Calculated properties

When an isolated neutral Ar–Pd atom pair (lowest electronic state found, relative to the separate atoms) is calculated with scalar-relativistic PBE0 (remark: not checked against measurements), the interatomic potential energy U(r) at r = 1.2 Å is 47.13 eV, the interatomic potential energy U(r) at r = 1.3 Å is 30.69 eV, the interatomic potential energy U(r) at r = 1.4 Å is 19.83 eV, the interatomic potential energy U(r) at r = 1.5 Å is 12.63 eV, the interatomic potential energy U(r) at r = 1.6 Å is 7.893 eV and the interatomic potential energy U(r) at r = 1.8 Å is 2.863 eV.
We ran scalar-relativistic r2SCAN on an isolated neutral As–Tc atom pair (lowest electronic state found, relative to the separate atoms) (remark: not checked against measurements; r2SCAN's free Tc atom has a configuration that isn't the lowest in CCSD(T)) and found that its interatomic potential energy U(r) at r = 1.6 Å is 7.291 eV, its interatomic potential energy U(r) at r = 1.8 Å is 0.278 eV, its interatomic potential energy U(r) at r = 2 Å is -2.245 eV and its interatomic potential energy U(r) at r = 2.2 Å is -2.937 eV.